Calculated properties

Rh(CO)$_{2}$* ⟶ Rh(CO)* + CO* on Al/Rh-terminated RhAl(110) with an Al(CH$_{3}$) areal density of 5.9 per nm², slab cell with a surface area of 1.01 nm² by harmonic transition-state theory on r2SCAN+rVV10//rev-vdW-DF2 (remark: the same calculation in rev-vdW-DF2 missed its lab check on clean surfaces' barriers; the saddle has no imaginary mode on a rigid slab) -> log10 k$_{fwd}$ (s⁻¹) at 200 °C 7.9, log10 k$_{fwd}$ (s⁻¹) at 300 °C 8.8, log10 k$_{fwd}$ (s⁻¹) at 400 °C 9.4
elementary step HCOOH* → CHOH* + O* on (CH$_{3}$)$_{3}$CN-covered Mo(110) with 1.7 preadsorbed (CH$_{3}$)$_{3}$CN per nm², slab cell with a surface area of 1.75 nm² by harmonic transition-state theory on r2SCAN+rVV10//rev-vdW-DF2 (remark: the same calculation in rev-vdW-DF2 missed its lab check on clean surfaces' barriers) -> log10 k$_{fwd}$ (s⁻¹) at 200 °C 8.9, log10 k$_{fwd}$ (s⁻¹) at 300 °C 9.7, log10 k$_{fwd}$ (s⁻¹) at 400 °C 10.2, log10 of the reverse rate coefficient in s⁻¹ per surface site at 300 °C, for unit coverages of the reacting species -2.9
reaction H2O* + O* → 2 OH* on Si/Ti-terminated C54-TiSi2(131) (axes a < b < c) by harmonic transition-state theory on optB88-vdW//rev-vdW-DF2 (remark: the same calculation in rev-vdW-DF2 missed its lab check on barriers) -> log10 of the forward rate constant in s⁻¹ at 200 °C, per site at unit coverages 8.2, log10 of the forward rate constant in s⁻¹ at 300 °C, per site at unit coverages 8.9, log10 of the forward rate constant in s⁻¹ at 400 °C, per site at unit coverages 9.4, log10 of the reverse rate coefficient in s⁻¹ per surface site at 300 °C, for unit coverages of the reacting species 6.4
Cp ligand loss from Al(N(CH$_{3}$)$_{2}$)(Cp)* to give Al(N(CH$_{3}$)$_{2}$)* and adsorbed Cp on Al/Ru-terminated RuAl(110) by harmonic transition-state theory on r2SCAN+rVV10//rev-vdW-DF2 (remark: the same calculation in rev-vdW-DF2 missed its lab check on barriers; an adsorbate's ring lies on the surface, and has nearly left its metal; the slab's lower magnetic state isn't used) -> log10 k$_{fwd}$ (s⁻¹) at 200 °C 10.5, log10 k$_{fwd}$ (s⁻¹) at 300 °C 11.3, log10 k$_{fwd}$ (s⁻¹) at 400 °C 11.9
dissociation of adsorbed OC(O)CHC(O)O into adsorbed OC(O)CC(O)O and H on Pt(111) by harmonic transition-state theory on optB88-vdW//rev-vdW-DF2 (remark: the same calculation in rev-vdW-DF2 missed its lab check on barriers) -> log10 k$_{fwd}$ (s⁻¹) at 200 °C 5.7, log10 k$_{fwd}$ (s⁻¹) at 300 °C 7.1, log10 k$_{fwd}$ (s⁻¹) at 400 °C 8.1, log10 of the reverse rate coefficient in s⁻¹ per surface site at 300 °C, for unit coverages of the reacting species 6.8
CH$_{3}$CCHC(CH$_{2}$)O(ads) → CH$_{2}$CCHC(CH$_{2}$)O(ads) + H(ads) on NiSi(010) (Ni/Si termination, b < a < c) by harmonic transition-state theory on rev-vdW-DF2 (remark: this method missed its lab check on barriers) -> log10 k$_{fwd}$ (s⁻¹) at 200 °C 4.2, log10 k$_{fwd}$ (s⁻¹) at 300 °C 5.6, log10 k$_{fwd}$ (s⁻¹) at 400 °C 6.7, log10 of the reverse rate coefficient in s⁻¹ per surface site at 300 °C, for unit coverages of the reacting species 5.4
reaction Al(N(CH3)2)I* → Al(N(CH3)2)* + I* on Al/Cu-terminated η2-CuAl(001) (axes b < c < a) by harmonic transition-state theory on r2SCAN+rVV10//rev-vdW-DF2 (remark: the same calculation in rev-vdW-DF2 missed its lab check on barriers) -> log10 k$_{fwd}$ (s⁻¹) at 200 °C 7.1, log10 k$_{fwd}$ (s⁻¹) at 300 °C 8.0, log10 k$_{fwd}$ (s⁻¹) at 400 °C 8.7, log10 of the reverse rate coefficient in s⁻¹ per surface site at 300 °C, for unit coverages of the reacting species 9.4
the reaction CHNH* → CNH* + H* on Al-terminated NiAl(100) by harmonic transition-state theory on rev-vdW-DF2 (remark: this method missed its lab check on barriers) -> log10 k$_{fwd}$ (s⁻¹) at 200 °C -3.7, log10 k$_{fwd}$ (s⁻¹) at 300 °C -0.7, log10 k$_{fwd}$ (s⁻¹) at 400 °C 1.4, log10 of the reverse rate coefficient in s⁻¹ per surface site at 300 °C, for unit coverages of the reacting species 2.5
dissociation of adsorbed RuCl2(CO)3 into adsorbed RuCl(CO)3 and Cl on O-precovered Ru(0001) (7.9 O atoms per nm²), cell cross-section 1.02 nm^2 by harmonic transition-state theory on RPBE//rev-vdW-DF2 (remark: the barrier may be too high, as the path starts above the reactants' lowest state; may be too fast, as any rise to the separated fragments isn't counted) -> log10 k$_{fwd}$ (s⁻¹) at 200 °C 6.5, log10 k$_{fwd}$ (s⁻¹) at 300 °C 7.6, log10 k$_{fwd}$ (s⁻¹) at 400 °C 8.3, log10 of the unblocked reaction probability per gas-surface encounter at 300 °C (no blocking by the layer) -8.6
CNH* → CN* + H* step on the (101) face of Al/Cu-terminated θ-CuAl$_{2}$ by harmonic transition-state theory on r2SCAN+rVV10//rev-vdW-DF2 (remark: the same calculation in rev-vdW-DF2 missed its lab check on barriers; a much lower path may exist) -> log10 k$_{fwd}$ (s⁻¹) at 200 °C 4.1, log10 k$_{fwd}$ (s⁻¹) at 300 °C 5.9, log10 k$_{fwd}$ (s⁻¹) at 400 °C 7.3, log10 of the reverse rate coefficient in s⁻¹ per surface site at 300 °C, for unit coverages of the reacting species 1.3
the reaction Ir(C2H4)2(acac)* → Ir(C2H4)(acac)* + C2H4* on Ir(111) precovered with 5.0 C2H5 per nm², 1.61 nm² cell, acac: acetylacetonate by harmonic transition-state theory on optB88-vdW//rev-vdW-DF2 (remark: the same calculation in rev-vdW-DF2 missed its lab check on clean surfaces' barriers; DFT didn't follow the whole path; may be too fast, as any rise to the separated fragments isn't counted) -> log10 k$_{fwd}$ (s⁻¹) at 200 °C -7.3, log10 k$_{fwd}$ (s⁻¹) at 300 °C -3.6, log10 k$_{fwd}$ (s⁻¹) at 400 °C -1.0
reaction SiH3N(CH3)2* → N(CH3)2* + SiH3* on Si-terminated IrSi(011) (axes b < a < c) precovered with 5.1 F per nm², slab cell with a surface area of 1.57 nm² by harmonic transition-state theory on rev-vdW-DF2 (remark: this method missed its lab check on clean surfaces' barriers; it may split as it lands; the surface itself rearranges; only an estimate, as no saddle converged; may be too fast, as any rise to the separated fragments isn't counted) -> log10 k$_{fwd}$ (s⁻¹) at 200 °C 2.7, log10 k$_{fwd}$ (s⁻¹) at 300 °C 4.3, log10 k$_{fwd}$ (s⁻¹) at 400 °C 5.4
the reaction HfF3* → HfF2* + F* on Si-terminated HfSi(210) (axes b < c < a) by harmonic transition-state theory on r2SCAN+rVV10//rev-vdW-DF2 (remark: the same calculation in rev-vdW-DF2 missed its lab check on barriers) -> log10 k$_{fwd}$ (s⁻¹) at 200 °C -1.8, log10 k$_{fwd}$ (s⁻¹) at 300 °C 0.7, log10 k$_{fwd}$ (s⁻¹) at 400 °C 2.5, log10 of the reverse rate coefficient in s⁻¹ per surface site at 300 °C, for unit coverages of the reacting species 8.4
SiH$_{2}$I$_{2}$* → SiH$_{2}$I* + I* on the Ni-terminated (100) surface of δ-Ni$_{2}$Si (b < a < c setting) with 2.9 PF$_{3}$/nm² preadsorbed, slab cell with a surface area of 1.05 nm² by harmonic transition-state theory on r2SCAN+rVV10//rev-vdW-DF2 (remark: the same calculation in rev-vdW-DF2 missed its lab check on clean surfaces' barriers; the layer rearranges into a higher form than its reference, and a lower one may exist; a pose with a barely broken bond is lower; an adsorbate has partly split; an adsorbed state may be short-lived; it may split as it lands) -> log10 k$_{fwd}$ (s⁻¹) at 200 °C 8.4, log10 k$_{fwd}$ (s⁻¹) at 300 °C 9.1, log10 k$_{fwd}$ (s⁻¹) at 400 °C 9.6
AlH(CH$_{3}$)$_{2}$* → Al(CH$_{3}$)$_{2}$* + H* on Cl-precovered, Al-terminated Al$_{3}$Ta(110) (8.6 Cl/nm²), slab cell with a surface area of 1.4 nm² by harmonic transition-state theory on rev-vdW-DF2 (remark: this method missed its lab check on clean surfaces' barriers; the surface itself rearranges; the layer rearranges into a lower form than its reference; the layer has a lower arrangement that the search missed; counts from the reactant's rearranged layer; may include a further rebuilding of the surface; the barrier may be too low, as DFT didn't follow the whole path) -> log10 k$_{fwd}$ (s⁻¹) at 200 °C 12.6, log10 k$_{fwd}$ (s⁻¹) at 300 °C 12.7, log10 k$_{fwd}$ (s⁻¹) at 400 °C 12.8
the reaction Hf(NH2)Cl2* → Hf(NH)Cl2* + H* on Hf/N-terminated HfN(100) by harmonic transition-state theory on rev-vdW-DF2 (remark: this method missed its lab check on barriers; the barrier may be too low, as DFT didn't follow the whole path) -> log10 k$_{fwd}$ (s⁻¹) at 200 °C 7.6, log10 k$_{fwd}$ (s⁻¹) at 300 °C 8.5, log10 k$_{fwd}$ (s⁻¹) at 400 °C 9.2, log10 of the reverse rate coefficient in s⁻¹ per surface site at 300 °C, for unit coverages of the reacting species 4.3